DFT results

In2PdPt in #225, wavelength: 800, thickness: 10 by PBEsol, for the best-conducting or the mean polarisation (remark: above a zero of ε1 at 2.43 eV that is too damped to count) → energy of the first plasmon for the polarisation of highest conductivity or averaged over polarisations 11.11 eV
KTe3Tl in #15, gap: own, wavelength: 2000, thickness: 500 by r2SCAN+rVV10 with independent particles and r2SCAN+rVV10's gap → high-frequency dielectric constant ε_∞ in the independent-particle approximation 16.32
HgO2Rb2 in #139 by r2SCAN (remark: without LO-TO splitting) → ω_max(Γ) 600 1/cm
Sn3Tl5 in #63 by r2SCAN → E_f 0.1 eV per atom
BiI2NaSr in #129 by r2SCAN+rVV10 → E_f -1.4 eV per atom
GePtZr in #216, temperature: 300 by Boltzmann equation in PET-MAD (on a structure that the potential relaxed and DFT didn't) → κ-weighted median phonon MFP (MLIP, BTE, 300 K) 86.5 nm
AlBaSi3 in #107 by r2SCAN → bulk modulus 66 GPa
AsCaPt3 in #107, element: Pt by a learned potential, harmonic, on a structure that the potential relaxed and DFT didn't → wavenumber of the lowest-lying q = 0 optical phonon computed with an ML potential (negative for an unstable mode) 95 1/cm, ML-potential frequency of the top Gamma-point phonon excluding the LO shift 307 1/cm, lowest vibrational wavenumber among modes that double the unit cell (machine-learned force field, negative when imaginary) 45 1/cm, largest imaginary phonon frequency from a machine-learning potential (given as negative, 0 if none) 0 1/cm, maximum phonon frequency (machine-learning potential) 313 1/cm, MLIP-predicted mean phonon wavenumber 144 1/cm
CaCu2Si2 in #139 by r2SCAN → width of the spectral range with hyperbolic behavior 0.00 eV, chroma C* 6, lightness L* 66, redness (a*) 4, yellowness (b*) -4, lowest of the three principal plasma energies 5.59 eV
MgY2Zn2 in #139 by r2SCAN → volume 23 A^3/atom
CsIO3 in Pmn21 by DD-r2SCANH with spin-orbit coupling → DD-r2SCANH minimum direct gap minus fundamental gap 0.00 eV
Bi4I2Sr3 in #139 by r2SCAN, from the optical spectrum → intraband plasma frequency 5.68 eV
CaLaLiN2 in #156 by r2SCAN+rVV10 → static relative permittivity 32
IP21Rb4 in #63 by r2SCAN+rVV10 → E_f -0.4 eV per atom
H3ScTi in #160 by r2SCAN → theoretical density 3.36 g/cm³, cohesive energy per atom 3.69 eV per atom, Fermi-level density of states 0.35 per eV per atom
Bi2Po2S3Ti2 in #187 by rev-vdW-DF2 → magnetic moment per atom 0.0 μ_B/atom